Computed values

Calculations on the intermediate in the aqueous cleavage of the Si-Cl bond of Si(OSiH3)3-Cl (a cluster model of SiO2 with leftover Cl) by HF2⁻ (3 further explicit waters, etchant at 1 mol/L, associative path; at this point: adduct) with ωB97M-V/SMD//B3LYP-D4 yield a Si–Cl(leaving group) Wiberg bond index of 0.49, an IAO charge on the central Si atom of 1.81 e, a partial charge on the leaving chlorine from intrinsic atomic orbital analysis of -0.59 e and a Si-F WBO (newly formed bond) of 0.46.
With ωB97M-V/SMD//B3LYP-D4, we obtain for the second transition state in the aqueous cleavage of the Si-Cl bond of Si(SiH3)3-Cl (a cluster model of silicon after a halogen's etch) by acid hydrolysis with H3O⁺ (3 further explicit waters, etchant at 1 mol/L, associative path; at this point: Si-Cl breaks and H transfer) a Si–Cl(leaving group) Wiberg bond index of 0.12, an IAO charge on the central Si atom of 0.38 e and a partial charge on the leaving chlorine from intrinsic atomic orbital analysis of -0.67 e.
With ωB97M-V/SMD//B3LYP-D4, we obtain for the third transition state in the aqueous cleavage of the Si-Cl bond of SiCl2(OH)-Cl by water (helped by HF) (3 further explicit waters, etchant at 1 mol/L, associative path; at this point: Si-Cl breaks and H transfer) a Si–Cl(leaving group) Wiberg bond index of 0.39, an IAO charge on the central Si atom of 1.51 e and a partial charge on the leaving chlorine from intrinsic atomic orbital analysis of -0.66 e.
With ωB97M-V/SMD//B3LYP-D4, we obtain for the first transition state in the aqueous cleavage of the Si-Cl bond of Si(SiH3)3-Cl (a cluster model of silicon after a halogen's etch) by water (helped by H3PO4) (3 further explicit waters, etchant at 1 mol/L, associative path; at this point: Si-O forms) a Si–Cl(leaving group) Wiberg bond index of 0.60, an IAO charge on the central Si atom of 0.27 e, a partial charge on the leaving chlorine from intrinsic atomic orbital analysis of -0.51 e and a Wiberg bond order (WBO) of the forming silicon–oxygen bond of 0.20.
With ωB97M-V/SMD//B3LYP-D4, we obtain for the intermediate in the aqueous cleavage of the Si-Cl bond of SiCl(OH)2-Cl by HF (3 further explicit waters, etchant at 1 mol/L, associative path; at this point: adduct) a Si–Cl(leaving group) Wiberg bond index of 0.82, an IAO charge on the central Si atom of 1.70 e, a partial charge on the leaving chlorine from intrinsic atomic orbital analysis of -0.39 e and a Si-F WBO (newly formed bond) of 0.53.
With ωB97M-V/SMD//B3LYP-D4, we obtain for the intermediate in the aqueous cleavage of the Si-Cl bond of SiH3-Cl by acid hydrolysis with H3O⁺ (3 further explicit waters, etchant at 1 mol/L, associative path; at this point: adduct) a Si–Cl(leaving group) Wiberg bond index of 0.61, an IAO charge on the central Si atom of 0.85 e, a partial charge on the leaving chlorine from intrinsic atomic orbital analysis of -0.56 e and a Si-O WBO (newly formed bond) of 0.30.
Calculations on the intermediate in the aqueous cleavage of the Si-Cl bond of SiCl3-Cl by acid hydrolysis with H3O⁺ (3 further explicit waters, etchant at 1 mol/L, associative path; at this point: adduct) with ωB97M-V/SMD//B3LYP-D4 yield a Si–Cl(leaving group) Wiberg bond index of 0.81, an IAO charge on the central Si atom of 1.23 e, a partial charge on the leaving chlorine from intrinsic atomic orbital analysis of -0.36 e and a Si-O WBO (newly formed bond) of 0.42.
With ωB97M-V/SMD//B3LYP-D4, we obtain for the intermediate in the aqueous cleavage of the Si-Cl bond of SiH(SiH3)2-Cl (a cluster model of silicon after a halogen's etch) by HF2⁻ (3 further explicit waters, etchant at 1 mol/L, associative path; at this point: adduct) a Si–Cl(leaving group) Wiberg bond index of 0.34, an IAO charge on the central Si atom of 0.61 e, a partial charge on the leaving chlorine from intrinsic atomic orbital analysis of -0.69 e and a Si-F WBO (newly formed bond) of 0.42.